First-principles data

Task: estimate the DFT-r2SCAN result for an aluminum-for-silicon substitution next to a hydrogen interstitial defect in β-trisilicon tetranitride (space group P6_3/m, #176) (charge 0).
Answer: Bader effective charge of an individual N atom at a distance of 1.1 Å from the defect center -2.12 e, Bader effective charge of an individual N atom at a distance of 1.9 Å from the defect center -2.32 e, Bader effective charge of an individual N atom at a distance of 2.3 Å from the defect center -2.32 e, Bader effective charge of an individual N atom at a distance of 2.5 Å from the defect center -2.28 e, Si Bader charge averaged over 3 atoms located 2.5 Å from the center of the defect 3.08 e and Bader effective charge of an individual N atom at a distance of 2.7 Å from the defect center -2.32 e